formula & symmetry & case & method & remark & result \\
\hline
clean Ru(0001) & - & reaction Ru(tmm)(CO)3 → C7H5O3Ru* + H* (by C-H scission; Ru(tmm)(CO)3 = tricarbonyl(trimethylenemethane)ruthenium) at a full inhibitor layer of (dimethylamino)trimethylsilane (bound by SiMe3(NMe2) → SiC5H14N* + ½ H2; 1.9 per nm²), surface cell area 1.57 nm² & optB88-vdW//r2SCAN+rVV10 & not checked against measurements; the inhibitors move aside, over an unknown barrier & E(adsorbed products) − E(separated reactants) -1.84 eV \\
amorphous phase of In-Ga-Zn-O with 2:1:3 cation stoichiometry & - & Zn atom (bonded to 4 O; 2.38 Å from the defect) at interstitial H (charge +1; as a hydroxyl; nearest metals Zn at 2.3 Å, Zn at 2.4 Å, Ga at 2.5 Å, In at 2.9 Å and In at 2.9 Å) & LAK on r2SCAN geometries & such values missed their lab check; a learned potential made the glass & C_Q(⁶⁷Zn) 28.6 MHz \\
P21/c HfO$_2$ & - & pinned to the (111) surface mesh of the polar phase at -1% biaxial strain, own lowest-energy film orientation & HSE06 on r2SCAN+rVV10 geometries & not checked against measurements; the monoclinic phase is strongly distorted & highest occupied level relative to that of the polar Pca2_1 film, aligned at the anions -0.13 eV; CBO with respect to the polar Pca21 film, aligned at the anions 0.03 eV \\
wurtzite AlN co-doped with Zn (16.7% of cation sites) and Zr (16.7% of cation sites) & - & (0001) thin film under -2% biaxial strain, one quasirandom Al$_{32}$Zn$_8$Zr$_8$N$_{48}$ supercell, monodomain state & DFT (PBEsol) & the same calculation in r2SCAN+rVV10 missed its lab check & d$_{33}$,eff of a clamped film along the film normal 5.82 pm/V \\
amorphous InGaZnO4 of low density (5.53 g/cm³) & - & O atom (bonded to 2 Ga and 1 Zn; 3.23 Å from the defect) at an O vacancy (charge 0; the missing O was bonded to 1 In, 1 Ga and 2 Zn; nearest metals Ga at 1.6 Å, Zn at 1.8 Å, In at 2.2 Å, Zn at 2.6 Å and Ga at 3.5 Å) & LAK on r2SCAN geometries & such values missed their lab check; a learned potential made the glass & ¹⁷O quadrupolar coupling constant C_Q 4.46 MHz \\
single layer of MoS$_2$ & - & one impact of a neutral 25 eV H atom, normal incidence, impact parameters 1.44 and 1.89 Å to two top-layer S atoms, slab at 0 K, depth measured from the topmost host atom, positive inward & r2SCAN molecular dynamics & one trajectory, not a mean & instantaneous separation r between the projectile and its nearest neighbour at 0.1 fs 3.02 Å; instantaneous separation r between the projectile and its nearest neighbour at 1 fs 2.49 Å; instantaneous separation r between the projectile and its nearest neighbour at 1.9 fs 2.01 Å; instantaneous separation r between the projectile and its nearest neighbour at 2.9 fs 1.63 Å; instantaneous separation r between the projectile and its nearest neighbour at 3.8 fs 1.43 Å; instantaneous separation r between the projectile and its nearest neighbour at 4.7 fs 1.50 Å \\
gaseous CoBr3 & - & name: cobalt tribromide & PBE0-D3(BJ)//ωB97X-D3(BJ) & the triplet is spin-contaminated, so the true gap may differ much & triplet–quintet electronic energy gap, E(triplet) − E(quintet) 0.49 eV \\
non-polar orthorhombic Hf$_{0.5}$Zr$_{0.5}$O$_2$ (space group Pbcn) doped with 3.12 cat.% Co and charge-balanced by oxygen vacancies on 1.56% of oxygen sites & - & 0 GPa, Zr$_{16}$Hf$_{15}$CoO$_{63}$ quasirandom supercell, single configuration & r2SCAN+rVV10 & - & Q$_{Bader}$(Co), mean 1.38 e; Q$_{Bader}$(Hf), mean 2.73 e; Q$_{Bader}$(Zr), mean 2.69 e; Q$_{Bader}$(O), mean -1.36 e \\
yttrium ruthenium silicide YRu$_2$Si$_2$ & No. 139 & at the r2SCAN equilibrium geometry & r2SCAN with spin–orbit coupling + Boltzmann transport with a constant mean free path & the same calculation in r2SCAN missed its lab check & apparent carrier conc. n$_{Hall}$ at 295 K (from magnitude of avg. R$_H$) 3.61 ×10²² cm⁻³; Hall mobility at 295 K divided by the mean free path in nm 1.29 cm²/(V s) \\
In-Zn-O in the amorphous phase (In:Zn at. ratio 5:1) & - & 10 non-hydroxyl O atoms (those within 4 Å of the defect) at interstitial H (charge +1; as a hydroxyl; nearest metals Zn at 2.2 Å, In at 2.5 Å, In at 2.5 Å, Zn at 2.7 Å and In at 2.8 Å) & r2SCAN meta-GGA & not checked against measurements; a learned potential made the glass; without the cell's charged background, about 0.2 eV higher per unit of positive charge & mean initial-state O 1s core-level shift (CLS) in binding energy vs. the same atoms without the defect 0.04 eV \\
methylated amorphous SiO$_2$ with 2.8 Si-CH$_3$/nm² and 1.4 OH/nm² (model of SiOCH) & - & reaction O-[C3H9Si]* + Ru(EtCp)2 → O-Ru(EtCp)* + [C3H9Si]EtCp (Ru(EtCp)2 = bis(ethylcyclopentadienyl)ruthenium) at a full inhibitor layer of (diethylamino)trimethylsilane (bound by SiMe3(NEt2) + H* → SiC3H9* + C4H11N; 0.7 per nm²), surface cell area 1.45 nm², p = 10 Pa & transition-state theory on ωB97M-V//r2SCAN+rVV10 & not checked against measurements; from a constrained structure, not a true saddle; one patch of a glass that a learned potential made; the final products' energy is unknown; the slab may have a lower form; with estimated vibrations & log10 of the net rate per site in s⁻¹ at 150 °C, for this reaction in the absence of competing ones -44.8; log10 of the net rate per site in s⁻¹ at 250 °C, for this reaction in the absence of competing ones -36.4; log10 of the net rate per site in s⁻¹ at 350 °C, for this reaction in the absence of competing ones -30.8 \\
the reaction Ta((CH3)3CN)(NH)* → Ta((CH3)3CNH)N* on N-terminated ε-TaN(10-11) & - & - & r2SCAN+rVV10//rev-vdW-DF2 & the same calculation in rev-vdW-DF2 missed its lab check & activation energy from the adsorbed reactant 2.07 eV \\
(0001) surface of β-Si$_3$N$_4$ terminated by NH$_2$ (6.0 nm⁻²) and NH (6.0 nm⁻²) & - & etch step (*N)SnF3 + HF(g) + H2O(g) → *NH + H2O(g) + SnF4(g) (HF breaking the last Sn-N back bond, with H2O as the proton's relay; once the site has reacted with 2 HF; Sn in place of the reacting Si atom; the site also has a dative bond to *NH; the site also has a dative bond to *NH2), cell area 1.50 nm² & r2SCAN+rVV10 & - & length of the newly formed N–H bond in the product 1.02 Å \\
gas-phase reaction HfI4 + HF → HfFI3 + HI & - & - & transition-state theory on CCSD(T)//PBE0-D3(BJ) & not checked against measurements; the barrier from the reactants' complex may be much higher & log10 of the pseudo-first-order rate coefficient (s⁻¹) at 200 °C under 100 Pa of the co-reactant 1.7; log10 of the pseudo-first-order rate coefficient (s⁻¹) at 300 °C under 100 Pa of the co-reactant 2.1; log10 of the pseudo-first-order rate coefficient (s⁻¹) at 400 °C under 100 Pa of the co-reactant 2.3 \\
t-phase ZrO$_2$ (P42/nmc) with 6.25% Sc (cation-site basis) and 1.56% compensating O vacancies (O-site basis) & - & on a (001) polar-phase template at -3% epitaxial strain, in its own energetically favored orientation, one Zr$_{30}$Sc$_2$O$_{63}$ quasirandom configuration & r2SCAN+rVV10 & - & mean Born dynamical charge of Sc 3.99 e; mean Born dynamical charge of Zr 5.43 e; mean Born dynamical charge of O -2.71 e \\
clean Mo(110) & - & C atom (in C4H4S; bonded to H and C, and to 3 Mo of the surface) of reacted thiophene (rearranged), coverage = 0.89/nm2 & RPBE ΔSCF on r2SCAN+rVV10 geometries & its lab check passed, but had no case like this; other products may be lower & E$_B$(C 1s) (E$_F$ = 0, calibrated to one experimental line) 283.87 eV \\
gas-phase protolysis Pt(CH3)2(cod) + HCl → Pt(CH3)(cod)Cl + CH4 & - & cod: 1,5-cyclooctadiene & ωB97X-D3(BJ) & - & length of the newly formed Pt–Cl bond in the first product 2.31 Å; Mayer bond order of the first product's new platinum–chlorine bond 0.78; q$_{Hirshfeld}$(Pt) in product 1 0.39 e; H–C internuclear separation for the new bond in the second-listed product 1.10 Å; BO_Mayer(H–C) of the new bond in product 2 1.00 \\
intermetallic RuAl & No. 221 & tantalum on a ruthenium site at an antiphase domain boundary lying on (110), R = 1/2[1$\bar{1}$1], after in-plane sliding away from the ideal structure & r2SCAN meta-GGA & - & nearest-neighbour distance of Ta at the site closest to the fault plane 2.643 Å; nearest-neighbor distance of Ta far from the fault 2.768 Å; defect relaxation volume away from the fault, in the bulk-like region 7.1 Å3 \\
GaN(10-10), with one NH2 on each top Ga and one H on each top N & - & surface Ga atom (bonded to 4 N; 2.7 Å below the surface's top heavy atom; one of 6 alike) & PBEsol ΔSCF on r2SCAN+rVV10 geometries & its lab check passed, but had no case like this; its calibration, in a metal, may not carry over & Ga 2p3/2 binding energy (referenced to the vacuum level, calibrated to one measured line) 1121.04 eV \\
Cl-passivated Si(100)-2×1 with each dimer atom bonded to one Cl & - & reaction PH2(tBu) → PH(tBu)* + H* (opening one of the surface's Si-Si bonds; PH2(tBu) = (tert-butyl)phosphine), surface cell area 1.18 nm², p = 10 Pa & transition-state theory on optB88-vdW//r2SCAN+rVV10 & r2SCAN+rVV10 missed its lab check on sticking probabilities; the product can fall back, so it assumes a further step that takes 1 s; with estimated vibrations & log10 of the net rate per site in s⁻¹ at 150 °C, for this reaction in the absence of competing ones -18.2; log10 of the net rate per site in s⁻¹ at 250 °C, for this reaction in the absence of competing ones -17.5; log10 of the net rate per site in s⁻¹ at 350 °C, for this reaction in the absence of competing ones -17.0; log10 of the net rate per site in s⁻¹ at 450 °C, for this reaction in the absence of competing ones -16.6 \\
clean Si(001)-(2×1) under −3.0% biaxial strain & - & reaction Bi (second layer) + Si (top layer) → Bi (top layer) + Si (second layer) (direct exchange between the top two layers; the two bonded atoms swap places directly, with no adatom or vacancy to help), 2.22 nm² supercell & transition-state theory on r2SCAN+rVV10 & not checked against measurements & log10 of the rate constant in s⁻¹ from an intermediate at 400 °C 9.2; log10 of the rate constant in s⁻¹ from an intermediate at 600 °C 10.0; log10 of the rate constant in s⁻¹ from an intermediate at 800 °C 10.6; log10 of the rate constant in s⁻¹ from an intermediate at 1000 °C 11.0 \\
bare (0001) surface of α-Al$_2$O$_3$ & - & F atom (bonded to Al of the surface) of reacted HF (split into F (on Al) and H (on O)), coverage = 0.73/nm2 & PBEsol ΔSCF on r2SCAN+rVV10 geometries & its lab check passed, but had no case like this; other products may be lower & F 1s BE (vs. E$_{vac}$ of the adsorbate-free surface, one-point calibration to experiment) 689.61 eV \\
wz-AlN with Hf and compensating vacancies on 6.25% and 2.08% of the cation lattice sites, respectively & - & (0001) film, equibiaxial strain +1%, one SQS realization, cell contents Al$_{44}$Hf$_3$N$_{48}$ & r2SCAN+rVV10 & not checked against measurements & piezoelectrically stiffened longitudinal sound velocity along the c axis 9.40 km/s \\
ZB GaAs & - & substitutional oxygen on the arsenic site complexed with substitutional oxygen on the arsenic site ($\mathrm{O_{As}}$–$\mathrm{O_{As}}$), charge +2, atom: As with 4 Ga at 2.44 to 2.56 Å, 3.8 Å from the defect & PBEsol ΔSCF on r2SCAN geometries & such values missed their lab check; one k-point can split like atoms by about 0.3 eV & As 3d core-electron binding energy shift (ΔCEBE) relative to the pristine lattice 0.43 eV \\